Calculated properties

compound; case; method; remark; result
the gas-phase ion-pair formation e⁻ + Mo(CO)5(N2) → Mo(CO)5⁻ + N2⁺ + e⁻; -; PBE0-D3(BJ)//ωB97X-D3(BJ); not checked against measurements; thermochemical threshold energy at 0 K 14.60 eV
tetragonal (P42/nmc) ZrO2 with Pb on 3.12% of the cation sites and compensating vacancies on 1.56% of the O sites; stress-free, one quasi-random Zr31PbO63 cell; r²SCAN+rVV10; -; "mean Bader charge of Pb 1.35 e; mean Bader charge of Zr 2.69 e; mean Bader charge of O -1.35 e"
clean copper (111) surface; ordered monolayer of the carboxylic acid C7H5F9O2 (R-COOH → RCOO* + ½ H2, R = 1H,1H,2H,2H-perfluorohexyl), coverage 3.04 molecules nm⁻², 1 per surface cell; rev-vdW-DF2; not checked against measurements; "reaction energy per molecule (from the uncoated surface and the gas, negative if favourable) -1.00 eV; reaction energy per area (from the uncoated surface and the gas, negative if favourable) -3.0 eV/nm²; work function of the uncoated surface 5.06 eV"
Ge-Si bond breaking by NH2O⁻(aq) in SiGe modeled as a GeH2(SiH3)-SiH3 cluster; 3 additional explicit water molecules, 1 M etchant, direct pathway without adduct formation; PBE0-D3(BJ)/SMD//B3LYP-D4; "this method missed its lab check; no saddle was found, so a constrained structure stands in for it"; Gibbs energy of the first transition state relative to the separated reactants (Ge-O forms and Ge-Si breaks, 25 °C) 116.5 kJ/mol